Within vdW-DF-cx, BaSr2Mg6N6 (P-31m, No. 162) (remark: doubtful: it includes the strain energy of another functional's geometry) is found to have a mixing enthalpy with respect to P-3m1 SrMg2N2 and P-3m1 BaMg2N2 of 11.02 meV per atom.